Calculated properties

According to PBEsol, BiSbSe2Te (space group No. 160) has an orientationally averaged effective hole mass (harmonic average) of 0.267 m0. According to r2SCAN, a neutral vacant zinc site (Va_{Zn}) in ZnAg3 (space group No. 194) (24-site supercell) has a mean outward NN displacement Δr around the defect of -0.009 Å and a largest atomic shift in the host crystal of 0.049 Å.